- uncovered TiN(100) compared with amorphous SiO2 having an OH density of 4.1 nm⁻², initial uptake of (2,4-dimethylpentadienyl)(ethylcyclopentadienyl)ruthenium after the inhibitor 3-hexyne (100 Pa; a full layer wherever it stays), precursor pressure of 10 Pa: transition-state theory on rev-vdW-DF2//r2SCAN+rVV10 (no better than guessing on published processes) (remark: this method missed its lab check on sticking probabilities; first steps on ideal surfaces, not a film's selectivity; one patch of a glass that a learned potential made; the slab has a lower form; this approach missed its lab check on selectivity; uptake on SiO2 is rough; uptake on TiN(100) is rough) log10 of the uptake rate on TiN(100) over that on SiO2 (350 °C) -35.3